Simulation summary

Within LDA, a film, in (001) orientation, of Sr₅Sn₂ (about 8 Å thick, with Pb for the outermost Sn) is found to have a theoretical electronic band gap of 0.00 eV.
Au₃Ag₅ [I-4m2] was studied in GGA-PBEsol, where its theoretical electronic band gap equals 0.00 eV.
The (11-20) surface plane of Pb₃SnO₆ [R-3] (5.9 Å film) was studied in HSE, where its theoretical electronic band gap equals 2.56 eV.
Au₂Cu₃InSn₆ [P-3m1] was studied in HSE12, where its theoretical electronic band gap equals 0.00 eV.